DFT results

Calculations on Nb$_2$TiTaO$_8$ (#47) with PET-OMat-S (machine-learned potential) yield a volume of 12 Å³/atom. Calculations on CoNi$_3$Si$_4$ (#6) with DFT-PBEsol yield a volume of 12 Å³/atom. Calculations on Sc2InAl2N5 (R-3m) (+3% biaxial strain in the (0001) plane) with DFT-PBEsol yield a volume of 11 Å³/atom. With DFT-PBE, we obtain for MoSb (#221) a volume of 18 Å³/atom.